## tetragonal ordered Hf0.25Zr0.5Ti0.25Se2 [#115]
DFT-PBE results
remark: doubtful: the gap is so narrow that the bands may be crossed or inverted
calculated minimum vertical band gap: 0.117 eV